First-principles data

(001)-oriented Co3PdNi surface (Cmcm, no. 63), 8.1 Å film
functional: r2SCAN+rVV10
electronic DOS in a window of about ±0.2 eV centered on the Fermi energy: 0.840 states/eV per atom
near-E_F spin polarization: -65.97 %
maximum local spin moment: 2.137 μB

Zr3MoRu2Si3 (Amm2), (010) surface, 17.7 Å film
functional: PBEsol
electronic DOS in a window of about ±0.2 eV centered on the Fermi energy: 0.535 states/eV per atom

(100)-oriented SrMgZnGe2 surface (I-4m2, no. 119), 10.9 Å film
functional: AM05
electronic DOS in a window of about ±0.2 eV centered on the Fermi energy: 0.380 states/eV per atom

ScAuIn, slab model of the (11-20) surface, about 9 Å thick, with Ga for the outermost In
functional: PBEsol
electronic DOS in a window of about ±0.2 eV centered on the Fermi energy: 1.011 states/eV per atom

(010)-oriented ZrTa5C6 surface (Cmmm, no. 65), 13.4 Å film
functional: PBEsol
electronic DOS in a window of about ±0.2 eV centered on the Fermi energy: 0.305 states/eV per atom

(110)-oriented CrB-type YGe surface (Cmcm, no. 63), 11.8 Å film
functional: optB88-vdW
electronic DOS in a window of about ±0.2 eV centered on the Fermi energy: 0.713 states/eV per atom

NbRuCu (I4mm, no. 107)
functional: BEEF-vdW
electronic DOS in a window of about ±0.2 eV centered on the Fermi energy: 0.749 states/eV per atom
mean carrier speed at the Fermi energy: 2.073 10⁵ m/s

MnIr2Al3 (P4/mmm, no. 123)
functional: r2SCAN+rVV10
electronic DOS in a window of about ±0.2 eV centered on the Fermi energy: 0.285 states/eV per atom
near-E_F spin polarization: -14.54 %
maximum local spin moment: 2.982 μB

CaY3Zr2N6 (C2/m), (100) surface, 7.1 Å film
functional: r2SCAN
electronic DOS in a window of about ±0.2 eV centered on the Fermi energy: 0.166 states/eV per atom

ErMn2Si2 (I4/mmm, no. 139)
functional: HSE06
electronic DOS in a window of about ±0.2 eV centered on the Fermi energy: 0.745 states/eV per atom
near-E_F spin polarization: -38.76 %
maximum local spin moment: 3.312 μB
experimental value: ordered moment 8.9 μB (for Er)

RhCoCu2Al6 (P3m1), (11-20) surface, 6.1 Å film
functional: HSE06
electronic DOS in a window of about ±0.2 eV centered on the Fermi energy: 0.450 states/eV per atom

(110)-oriented Ti3Al7 surface (C2/m, no. 12), 11.2 Å film
functional: HSE06
electronic DOS in a window of about ±0.2 eV centered on the Fermi energy: 0.336 states/eV per atom

(101)-oriented Sc2Cu2Bi surface (P4/mbm, no. 127), 10.0 Å film
functional: PBEsol
electronic DOS in a window of about ±0.2 eV centered on the Fermi energy: 0.690 states/eV per atom

(010)-oriented Mg5Rh6Si surface (Cmmm, no. 65), 12.9 Å film
functional: PBEsol
remark: doubtful
electronic DOS in a window of about ±0.2 eV centered on the Fermi energy: 0.597 states/eV per atom

Ca4Au5In (P4/mmm, no. 123)
functional: r2SCAN
electronic DOS in a window of about ±0.2 eV centered on the Fermi energy: 0.546 states/eV per atom

(100)-oriented Pu2Ni2In surface (P4/mbm, no. 127), 14.2 Å film
functional: v2-sregTM
remark: not the ground state
electronic DOS in a window of about ±0.2 eV centered on the Fermi energy: 1.758 states/eV per atom
near-E_F spin polarization: 70.41 %
maximum local spin moment: 5.314 μB

(10-11)-oriented Au3Al2 surface (R-3m, no. 166), 10.5 Å film
functional: HSE06
electronic DOS in a window of about ±0.2 eV centered on the Fermi energy: 0.281 states/eV per atom

(110)-oriented W5Ir4Ni surface (P4/mmm, no. 123), 7.7 Å film
functional: r2SCAN+rVV10
electronic DOS in a window of about ±0.2 eV centered on the Fermi energy: 0.783 states/eV per atom

FeCoZn, slab model of the (110) surface, about 10 Å thick, with Rh for the outermost Co
functional: PBEsol
electronic DOS in a window of about ±0.2 eV centered on the Fermi energy: 0.688 states/eV per atom
near-E_F spin polarization: -30.21 %
maximum local spin moment: 2.720 μB

(100)-oriented UCuC2 surface (P4/nmm, no. 129), 3.5 Å film
functional: r2SCAN
electronic DOS in a window of about ±0.2 eV centered on the Fermi energy: 0.723 states/eV per atom
near-E_F spin polarization: 54.46 %
maximum local spin moment: 1.906 μB

NbCoNiAl (F-43m, no. 216)
functional: v2-sregTM
electronic DOS in a window of about ±0.2 eV centered on the Fermi energy: 0.782 states/eV per atom
mean carrier speed at the Fermi energy: 2.603 10⁵ m/s
near-E_F spin polarization: -55.66 %
maximum local spin moment: 1.123 μB

(11-20)-oriented CoPt2Cu surface (R3m, no. 160), 6.7 Å film
functional: r2SCAN
electronic DOS in a window of about ±0.2 eV centered on the Fermi energy: 0.695 states/eV per atom
near-E_F spin polarization: -25.59 %
maximum local spin moment: 2.210 μB

LaYInGa (F-43m), (110) surface, 7.9 Å film
functional: optB88-vdW
electronic DOS in a window of about ±0.2 eV centered on the Fermi energy: 1.259 states/eV per atom

(11-20)-oriented Cu3Al4 surface (R-3m, no. 166), 5.6 Å film
functional: HSE06
electronic DOS in a window of about ±0.2 eV centered on the Fermi energy: 0.292 states/eV per atom